DFT results

With r2SCAN meta-GGA, we obtain for a (041) slab of hafnium zirconium nitride (HfZr₂N) (Cmc2₁, no. 36) a surface formation energy of 2.1 J/m². Calculations on a (100) slab of CsHg₂Bi intermetallic (Pnma, no. 62) with r2SCAN meta-GGA yield a surface formation energy of 0.2 J/m². Calculations on the (111) surface of Pd3Se4 (Fd-3m) with r2SCAN+rVV10 yield a surface formation energy of 0.7 J/m². With DFT (PBEsol), we obtain for a (021) slab of yttrium silicide (Y₂Si) (Cmcm, no. 63) (another termination) a surface formation energy of 1.1 J/m². With r2SCAN meta-GGA, we obtain for a (101̄1) slab of Tb₅NiPb₃ intermetallic (P6₃/mcm, no. 193) (NM calculation) a surface formation energy of 1.1 J/m². Calculations on the (101) surface of Tl2Hg5Te8 (I-4m2) with r2SCAN+rVV10 yield a surface formation energy of 0.3 J/m². Calculations on a (010) slab of sodium gadolinium iodide (NaGdI₄) (P2/c, no. 13) with r2SCAN meta-GGA yield a surface formation energy of 0.1 J/m². With r2SCAN meta-GGA, we obtain for the (100) surface of HgZnS2 (I-42d) a surface formation energy of 0.5 J/m².